[r2SCAN meta-GGA] rhombohedral Ca3Pd8Au (R3m), copper-on-gold substitution, substitution level 1/4: average DOS within approximately ±0.4 eV of the Fermi level = 0.512 states/eV per atom
[r2SCAN meta-GGA] tetragonal Li2AuSn2 (001) (I41/amd), film 9.8 angstroms in thickness (remark: doubtful): average DOS within approximately ±0.2 eV of the Fermi level = 0.460 states/eV per atom
[optPBE-vdW] rhombohedral Pt3Cu (11-20) (R-3m), film 4.1 angstroms in thickness: workfunction = 5.37 eV
[r²SCAN+SOC] monoclinic ThTlTe2Br (P21/m): harmonic mean of the directional hole effective masses = 0.690 m_0
[PBEsol+SOC] tetragonal Zr3TiVAg (I4/mmm) (remark: doubtful): total magnetic moment per atom = 0.07 μB per atom
[GGA-PBEsol] orthorhombic CuInCrS4 (Imma), neutral missing indium atom, 28-atom host supercell: mean outward NN displacement Δr around the defect = -0.065 Å, maximum host-atom displacement = 0.167 Å
[HSE06 hybrid DFT] tetragonal VPt6Pd (P4/mmm), neutral oxygen interstitial defect, 32-atom host supercell: average DOS within approximately ±0.4 eV of the Fermi level = 0.704 states/eV per atom
[r2SCAN meta-GGA] tetragonal LaPt3Sb (I4mm), neutral missing platinum atom (9-fold site), 25-atom supercell, elemental reference states: energy of formation = 1.77 eV
[optB86b-vdW] L12-ordered Au3Cu, bismuth-on-gold substitution, substitution level 1/24 (remark: doubtful): average DOS within approximately ±0.4 eV of the Fermi level = 0.320 states/eV per atom
[r²SCAN+SOC] triclinic GeSiC (P1): average DOS within approximately ±0.4 eV of the Fermi level = 0.137 states/eV per atom
[r2SCAN meta-GGA] trigonal YSc3Zn8 (P3m1), neutral missing zinc atom (site 4 of 4), 36-atom host supercell: average DOS within approximately ±0.4 eV of the Fermi level = 0.725 states/eV per atom
[HSE06 hybrid DFT] cubic Y2CoZn (Fm-3m): average DOS within approximately ±0.2 eV of the Fermi level = 0.553 states/eV per atom, ⟨vF⟩ = 5.467 10⁵ m/s